Calculated properties

Q: What does r2SCAN+rVV10 give for Cd2(C4O4)(OH)2 (Pbca)?
A: The effective mass of holes in the a direction is 6.1 m₀, the mh* (∥ c) is 7.2 m₀ and the hole effective mass along the b axis is 16 m₀.